Simulation summary

[HSE] tetragonal Ti2Ni2GaBi [I-42d, #122]: theoretical least direct gap = 0.59 eV, theoretical band gap with spin-orbit coupling = 0.59 eV, theoretical least direct gap with spin-orbit coupling = 0.59 eV
[r²SCAN] monoclinic ZnTiSb2O6 [Pm, #6]: theoretical least direct gap = 3.17 eV, theoretical band gap with spin-orbit coupling = 2.98 eV